DFT results

Formula  Symmetry  Case  Functional  Remark  H self-force constant along the softest principal axis [eV/Å²]  on-site force constant of H along the intermediate principal axis [eV/Å²]  Maximum principal value of the onsite force-constant tensor Φii of the hydrogen atom [eV/Å²]
cubic InAs  F-43m  H_As center, charge state 0, optimized geometry with off-center H, similar to an interstitial-vacancy complex  HSE06  from a small supercell, whose images affect the defect strongly  1.2  1.5  2.8
monoclinic ZrO2  P21/c  H on O's site, threefold O site, charge -1  PBEsol  rough, as an atom is too loosely held to be harmonic; sensitive to a small gap between the defect's levels  0.8  4.7  7.5
sphalerite ZnTe  -  H_i center, charge state -1  r2SCAN  rough, as an atom is too loosely held to be harmonic  1.7  4.7  7.1